Simulation summary

Within hybrid DFT (HSE06), orthorhombic MgTiRuS$_4$ (magnesium titanium ruthenium sulfide) (No. 74) is found to have a calculated band gap of 0.00 eV.

Within hybrid DFT (HSE06), tetragonal Bi$_2$BeB$_2$O$_7$ (No. 113) is found to have a calculated band gap of 3.74 eV.